- hexagonal Hg2Y (P6/mmm): DFT (r2SCAN) mean spins with what they induce (Y) 0.22 μB